{"formula": "TiSnO4", "sg": "Pmma, #51", "case": "periodic 2/2 multilayer", "xc": "PBEsol", "Sn–neighbour distance averaged over the 6 closest atoms [angstrom]": 2.055}
{"formula": "AuAgInSn", "sg": "P2/m, #10", "case": "periodic 2/2 multilayer", "xc": "PBEsol", "Sn–neighbour distance averaged over the 6 closest atoms [angstrom]": 2.842, "In–neighbour distance averaged over the 6 closest atoms [angstrom]": 2.835}